With PBEsol ΔSCF on r2SCAN+rVV10 geometries, we obtain for a C atom (bonded to 3 H and C; one of 3 alike) of gaseous (tert-butyl)arsine (AsH2(tBu)) (isolated-molecule calculation) (remark: its lab check passed, but lacked some of these elements) a binding energy E_b of the carbon 1s level with respect to the vacuum level on a scale anchored to one measured peak of 290.53 eV and a C 1s core-level shift with respect to C bound to 4 H atoms in gaseous CH₄ of -0.31 eV. Calculations on the gas-phase ion-pair formation e⁻ + TaF5(NHMe2) → TaF4(NHMe2)⁺ + F⁻ + e⁻ with PBE0-D3(BJ)//ωB97X-D3(BJ) (remark: not checked against measurements) yield a reaction threshold energy from thermochemistry at 0 K of 9.12 eV. With one-shot HSE06 on r2SCAN+rVV10 orbitals and geometries, we obtain for a free-standing slab model of the (100) surface of polar orthorhombic Pmn2_1 HfO₂ containing 5 cation layers (Miller indices referred to a 3.4 × 5.1 × 3.8 Å cell, clean surface) (remark: not checked against measurements) a surface energy γ (mean of both faces) of 1.9 J m-2, a relative energy ΔE referenced to monoclinic P21/c bulk of 1054.4 meV per cation and an E(parent bulk) − E(monoclinic P21/c bulk) of 136.2 meV per cation. With r2SCAN+rVV10, we obtain for the reaction Si-O + H2 → Si-H + H-O of one molecule with one Si-O bond in OSG (SiCOH) with one methyl group per three Si atoms (modeled as Si₃₀C₁₀O₅₅H₃₀) (lowest of all such bonds tested) (remark: barely checked against measurements; the glass is a bond-switching model; probably about 0.2 eV too low, to judge by coupled cluster on molecules) an E(TS) − E(free molecule) − E(empty glass) of 2.11 eV. Calculations on the reaction Al(C2H5)(Cp)* → Al(Cp)* + C2H5* on Al/Ir-terminated IrAl(110) with harmonic transition-state theory on r2SCAN+rVV10//rev-vdW-DF2 (remark: the same calculation in rev-vdW-DF2 missed its lab check on barriers; no saddle, as the path falls straight to the products) yield a base-10 logarithm of the forward reaction rate constant in s⁻¹ at 200 °C of -2.4, a base-10 logarithm of the forward reaction rate constant in s⁻¹ at 300 °C of 0.4, a base-10 logarithm of the forward reaction rate constant in s⁻¹ at 400 °C of 2.5 and a log10 of the reverse rate constant in s⁻¹ at 300 °C, per site at unit coverages of 3.7. Calculations on an O atom (neighbours Zn at 1.97 Å (which has 4 O), In at 2.09 Å (5 O), In at 2.20 Å (6 O), In at 2.20 Å (6 O)) in amorphous phase of In-Ga-Zn-O with 10:1:1 cation stoichiometry (quenched, defect-free, sample ID 2) with LAK ΔSCF on r2SCAN geometries (remark: not checked against measurements; a learned potential made the glass) yield a core-electron binding energy shift ΔCEBE of O 1s from the O mean in the defect-free film of 0.62 eV. Calculations on the etch step *TiI2 + *I → TiI3(g) (the Ti is an adatom, and takes I from the terrace) on Ti(0001) with 0.8 I/nm² on the terrace (A = 1.19 nm² per surface cell) with r2SCAN+rVV10 (remark: not checked against measurements; r2SCAN+rVV10's magnetism here may be an artefact) yield a surface reaction energy before product desorption of 0.08 eV. With r²SCAN, we obtain for an O vacancy near the interface in Hf₀.₅Zr₀.₅O₂/SiO₂/Si(001) (0.8 Å into the amorphous SiO2 from interface 3, the second interface of SiO2 with Hf0.5Zr0.5O2, at a site bonded to 1 Hf + 1 Si + 1 Zr) (remark: one site in one model; one charge is only metastable; the defect moves or rebonds away from this site; not converged with the cell's size; the same calculation in HSE06 missed its lab check) a trap energy E_T − E_V for the +2/0 transition, referenced to the Si valence band of -0.44 eV and a trap energy E_T − E_V for the +1/0 transition, referenced to the Si valence band of -1.04 eV. Calculations on a Ga atom (in C2H7GaN; bonded to N and C, and to 2 N of the surface) of the adsorbed product of the step N-GaEt2* + NH3 → N-GaEt(NH2)* + C2H6 (earlier: GaEt3 binds at N-H and loses Et as C2H6) on β-Si3N4(0001) with 6.0 NH2 and 6.0 NH per nm² (coverage 0.67 per nm²) with HSE06 ΔSCF on r2SCAN+rVV10 geometries (remark: not checked against measurements; the product may have lower forms) yield a core-level Ga 2p3/2 binding-energy shift (relative to Ga bonded to 3 C in gaseous GaEt3) of -2.07 eV. Calculations on polar orthorhombic (Pca21) ZrO2 with Si on 3.12% of the cation sites (stress-free, one quasi-random Zr31SiO64 cell, uniform polarization reversal with oxygen crossing the cation planes, through Pbcm) with r²SCAN (remark: not checked against measurements) yield a ferroelectric switching barrier of 154.4 meV per formula unit, an energy difference between the reversed and initial states at fixed dopant positions of 0.1 meV per formula unit and a c-axis spontaneous polarization, half the polarization change on switching of 74.4 μC/cm2. Calculations on solid C8H18Br4Si2 (SMILES CC(C)(C)[Si](Br)(Br)[Si](Br)(Br)C(C)(C)C) (1 formula unit per primitive cell of the P-1 molecular crystal) with rev-vdW-DF2 (remark: this method missed its lab check on differences between like compounds; this functional's sublimation energies depend on the pseudopotentials) yield an electronic sublimation energy (no vibrational corrections) of 109.0 kJ mol⁻¹, a latent heat of sublimation at 298 K of 105.1 kJ mol⁻¹, an energy required to separate the crystal into isolated molecules frozen at their crystal geometry of 110.0 kJ mol⁻¹ and a molecular relaxation energy (gas-phase minimum minus isolated molecule at its crystal geometry) of -1.1 kJ mol⁻¹. Calculations on the gas-phase reaction Ru(Me-amd)2 → Ru(Me-amd) + Me-amd (Me-amd: N,N'-dimethylacetamidinato) with a collision-limit estimate on ωB97M(2)//PBE0-D3(BJ) (remark: not checked against measurements; a ground state's spin is unsure) yield an upper limit of log10 k∞ (k∞ in s⁻¹) at 200 °C of -30.4, an upper limit of log10 k∞ (k∞ in s⁻¹) at 300 °C of -21.4 and an upper limit of log10 k∞ (k∞ in s⁻¹) at 400 °C of -15.1. Calculations on the aqueous-phase deprotonation reaction [MoO(OH)(H₂O)₄]²⁺ → [MoO(OH)₂(H₂O)₃]⁺ + H⁺ with r2SCAN-D4/SMD//B3LYP-D4 with no outer waters and a literature proton hydration energy (remark: the same calculation in ωB97M-V/SMD missed its lab check; the method's mean absolute error on like measurements is 4.0 log units) yield an acidity constant pK_a at 25 °C of -8.2. Calculations on the reaction Mo((CH3)3CN)2(N(CH3)2)2* → Mo((CH3)3CN)(N(CH3)2)2* + (CH3)3CN* on Mo(110) precovered with 9.1 H per nm² (lateral cell area: 1.75 nm²) with harmonic transition-state theory on optB88-vdW//rev-vdW-DF2 (remark: the same calculation in rev-vdW-DF2 missed its lab check on clean surfaces' barriers; may be too fast, as any rise to the separated fragments isn't counted) yield a base-10 logarithm of the forward reaction rate constant in s⁻¹ at 200 °C of 7.4, a base-10 logarithm of the forward reaction rate constant in s⁻¹ at 300 °C of 8.5, a base-10 logarithm of the forward reaction rate constant in s⁻¹ at 400 °C of 9.3 and a log10 of the reactive uptake coefficient at 300 °C, excluding site blocking by the layer of 0.0. Calculations on gaseous CH2FCHF (name: 1,2-difluoroethyl radical) with binary-encounter-Bethe (BEB) theory on Hartree-Fock orbitals with an ωB97M-V threshold (remark: not checked against measurements) yield an electron-impact total ionization cross section (TICS) at 10 eV of 0.0324 Å², an electron-impact total ionization cross section (TICS) at 12 eV of 0.148 Å², an electron-impact total ionization cross section (TICS) at 15 eV of 0.326 Å², an electron-impact total ionization cross section (TICS) at 20 eV of 1.03 Å², an electron-impact total ionization cross section (TICS) at 30 eV of 2.92 Å² and an electron-impact total ionization cross section (TICS) at 50 eV of 5.03 Å². Calculations on the gas-phase oxidative addition Mo(CH2CHCH2)Cp(CO) + HCl → MoH(CH2CHCH2)CpCl(CO) with ωB97M-V//ωB97X-D3(BJ) yield a transmission coefficient κ (Eckart tunneling, highest TS, 100 °C) of 1, a transmission coefficient κ (Eckart tunneling, highest TS, 200 °C) of 1, a transmission coefficient κ (Eckart tunneling, highest TS, 300 °C) of 1 and a transmission coefficient κ (Eckart tunneling, highest TS, 400 °C) of 1. Calculations on isolated K atom on defective free-standing ML 1T-ZrS₂ (one V_S, upper S sublayer) with r2SCAN+rVV10 (remark: not checked against measurements) yield a crossing barrier from the upper face to the lower face, with the landed adatom as initial state of 3.91 eV, an out-of-plane diffusion barrier across the sheet from the bottom side, from the landing site of 4.14 eV and a cross-layer diffusion barrier from the global-minimum site of 4.18 eV. With harmonic transition-state theory on RPBE//rev-vdW-DF2, we obtain for the reaction cyclo[CH2CH2CHCHCH]* → CpH* + H* on Si-terminated hexagonal MoSi2(10-11) a base-10 logarithm of the forward reaction rate constant in s⁻¹ at 200 °C of 6.2, a base-10 logarithm of the forward reaction rate constant in s⁻¹ at 300 °C of 7.6, a base-10 logarithm of the forward reaction rate constant in s⁻¹ at 400 °C of 8.6 and a log10 of the reverse rate constant in s⁻¹ at 300 °C, per site at unit coverages of 2.4. With scalar-relativistic Hartree-Fock, we obtain for the sulfur–xenon neutral-atom pair in isolation (unrestricted formalism, lowest electronic state obtained) (remark: unlike r2SCAN's) a net number of unpaired spins at a separation of 0.6 Å of 4. Calculations on gaseous CF4 with PBE0-D3(BJ) yield a total dipole moment of 0.00 D, an orbital energy of the HOMO of -12.65 eV, a computed E_LUMO − E_HOMO of 12.66 eV, a ZPE of 45.1 kJ mol⁻¹, a standard absolute molar entropy, 298 K of 261 J/(mol K) and a harmonic ν̃ of the most intense IR band of 1286 cm^-1. Calculations on a single adatom of Cu on Ta(110) with one quarter of its top-layer sites taken by Co with PBEsol (remark: the added element's arrangement is assumed) yield a distance to the closest Co atom at the energetically most favorable site of 2.35 Å, a height h at the preferred adsorption site, above the top atom of the clean surface of 1.54 Å, a Bader charge in the most favourable adsorption site of -0.38 e and a magnitude of the adatom's Hirshfeld magnetic moment (spin only) at the lowest-energy site of 0.00 Bohr magnetons. With optB88-vdW//rev-vdW-DF2, we obtain for CH₄ bound to the Si-terminated (210) face of TiSi (unit cell with b < c < a) (remark: the same calculation in rev-vdW-DF2 missed its lab check) an E_ads (negative if bound) of -0.27 eV. With LAK on r2SCAN geometries, we obtain for heavily doped InGaZnO₄ (R3m) in which 1.4×10²¹ tungsten atoms per cm³ replace 11.1% of the indium atoms (crystalline, separate Ga and Zn layers, periodic dopants (q = 0, site sym. m), undoped r2SCAN cell, w/o SOC) (remark: not checked against measurements; dopant states pin the Fermi level, so the carrier count is an estimate) a magnetic moment per dopant atom of 2.71 Bohr magnetons, an atom-resolved magnetic moment M(W) of 2.09 Bohr magnetons and a moment carried by the atoms neighbouring tungsten of 0.03 Bohr magnetons. Calculations on the aqueous conversion of [MoO2(O2)(H2O)2] (roughly trigonal prismatic, singlet, ligand bound by 2 O) to [MoO(O2)(OH)2(H2O)2] (pentagonal bipyramidal, singlet, ligand bound by 2 O) (balanced by liquid water; ligand, in any protonation state: peroxide) with ωB97M-V/SMD//B3LYP-D4 with no outer waters (remark: not checked against measurements) yield a standard Gibbs energy difference (products − reactants) at 25 °C of 10.6 kJ mol⁻¹. Calculations on the aqueous cleavage of the Si-O bond of SiH-O at a corner of the cage Si4O6, whose other corners bear H (a cluster model of hydrogen silsesquioxane) by HF with H3O⁺ (with 3 extra water molecules treated explicitly, 1 mol L⁻¹ preassembled etchant, via an associative pathway) with ωB97M-V/SMD//B3LYP-D4 (remark: this method missed its lab check; the change with temperature is unreliable) yield a Gibbs free energy barrier at 80 °C (largest rise from the reactants or any preceding minimum) of 56.2 kJ mol⁻¹ and a base-10 logarithm of the per-bond Eyring rate in s⁻¹ at 80 °C and a pre-associated etchant concentration of 1 mol L⁻¹ of 4.6. Calculations on the gas-phase dissociative electron attachment e⁻ + Zr(MeCp)2(OMe) → Zr(MeCp)(OMe) + MeCp⁻ with r2SCAN-D4//ωB97X-D3(BJ) (remark: not checked against measurements) yield a reaction threshold energy from thermochemistry at 0 K of 2.66 eV. With r2SCAN+rVV10, we obtain for an adatom of F on free-standing monolayer 1T-HfS2 (remark: depends on the cell's size; the same atoms are lower as another defect; one charge is never the lowest in HSE06 (negative U); such values missed their lab check) a (+1/0) CTL above the VBM of -0.16 eV, a (+1/0) CTL below the CBM of 1.78 eV and a (+1/0) transition level referenced to vacuum of -6.86 eV. With LAK on r2SCAN geometries, we obtain for an O atom (neighbours Ga at 1.80 Å (which has 4 O), In at 2.05 Å (5 O), In at 2.21 Å (5 O); 3.08 Å from the defect) at interstitial H (charge -1; as H on metal; nearest metals In at 1.8 Å, In at 2.8 Å, Zn at 3.1 Å, Ga at 3.1 Å and Zn at 3.3 Å) in a-InGaZnO₄ obtained at a quenching rate of 270 K ps⁻¹ (remark: such values missed their lab check; a learned potential made the glass; usually not the lowest form at this charge) an electric quadrupole coupling constant C_Q of the O-17 nucleus of 4.99 MHz and a quadrupolar asymmetry parameter η_Q of 0.54. With ωB97M-V//ωB97X-D3(BJ), we obtain for the gas-phase reaction MoCl5 + Si(OH)(CH3)(OSiH3)2 → Mo(OSi(CH3)(OSiH3)2)Cl4 + HCl (second reactant: a molecular model of a silanol beside a methyl; surface modeled: a low-k organosilicate) (remark: not checked against measurements) a reaction enthalpy ΔH_r (298 K) of -64.8 kJ mol⁻¹, a reaction free energy ΔG at 100 °C and 1 bar of -40.7 kJ mol⁻¹, a reaction free energy ΔG at 200 °C and 1 bar of -34.1 kJ mol⁻¹, a reaction free energy ΔG at 300 °C and 1 bar of -27.6 kJ mol⁻¹ and a reaction free energy ΔG at 400 °C and 1 bar of -21.1 kJ mol⁻¹. Calculations on the reaction Hf(NMe2)4 → C8H23HfN4* + H* (by C-H scission; Hf(NMe2)4 = tetrakis(dimethylamido)hafnium) at a full inhibitor layer of butanethiol (bound by BuSH → C4H9S* + ½ H2; 5.4 per nm²), less one molecule per cell, on bare platinum(111) (supercell area 1.67 nm², p_gas = 10 Pa) with transition-state theory on optB88-vdW//r2SCAN+rVV10 (remark: not checked against measurements; a product has no bond to the surface, and might desorb; an unconfirmed saddle; with estimated vibrations) yield a log10(k_rev/s⁻¹) at 250 °C of 6.7. Calculations on the reaction Ru(dmbd)(CO)3(g) + H2(g) → Ru(s) + 3 C2H4(g) + 3 CO(g) (dmbd: 2,3-dimethylbutadiene) with CCSD(T) with measured sublimation enthalpies yield a reaction enthalpy at 298 K of 2.99 eV. With ωB97M-V/C-PCM//B3LYP-D4, we obtain for the aqueous cleavage of the Si-O bond of Si(CH3)2(CH2OC(O)(C(CH3)(=CH2)))-OCH2CH3 by acid hydrolysis with H3O⁺ (3 further explicit waters, etchant at 1 mol/L, associative path) (remark: this method missed its lab check) a Gibbs free energy barrier at 25 °C (largest rise from the reactants or any preceding minimum) of 66.8 kJ mol⁻¹ and a log10 of the reaction rate per bond in 1/s from the Eyring equation at 25 °C with 1 M etchant of 1.1.